Simulation summary

DFT-PBEsol gives CuInW2O8 (space group C2/c) a ΔHf of -1.87 eV/atom. revPBE predicts that Ga2AlAsSb2 (space group Cm) (remark: doubtful: it includes the strain energy of another functional's geometry) has a ΔHf of -0.22 eV/atom. PBE+D3(BJ) gives Bi₃SbTe₆ (space group Cm, monoclinic) a ΔHf of -0.20 eV/atom. MACE-MPA-0 (machine-learned potential) predicts that In₄GaBAl₂Sb₈ (space group Cm, monoclinic) has a ΔHf of 0.00 eV/atom. SCAN predicts that InAlSb₂ (space group R3m, rhombohedral) (remark: doubtful: it includes the strain energy of another functional's geometry) has a ΔHf of -0.17 eV/atom. DFT-PBE predicts that PdPt5Ge3 (space group Amm2) has a ΔHf of -0.34 eV/atom. DFT-r2SCAN gives a freestanding sheet of BN (space group P6̄m2, hexagonal) (1 layer) (remark: doubtful: it includes the strain energy of another functional's geometry) a ΔHf of -1.40 eV/atom. PET-OMat-S (machine-learned potential) gives MnFe₃Pt₅Ni₇ (space group P2, monoclinic) a ΔHf of -0.19 eV/atom.